Computed values

Within PET-MAD-S 1.6 (machine-learned potential), CaAgCuSi2 in I-4m2 (at 3 GPa) (remark: without LO-TO splitting) is found to have an ω_max(Γ) of 452 1/cm.

rhombohedral BiF6K2Rb in #146 ((11-20) biaxial strain, ε = +3%) was studied in DFT-PBEsol (remark: without LO-TO splitting), where its ω_max(Γ) equals 411 1/cm.

Within DFT-r2SCAN, rhombohedral Al3RhS6 in #148 (+0.8% [0001] uniaxial strain) (remark: without LO-TO splitting) is found to have an ω_max(Γ) of 397 1/cm.

Within rVV10, NaGaAs in C2/m (+3.38% shear strain between [001] and [010]) (remark: without LO-TO splitting) is found to have an ω_max(Γ) of 243 1/cm.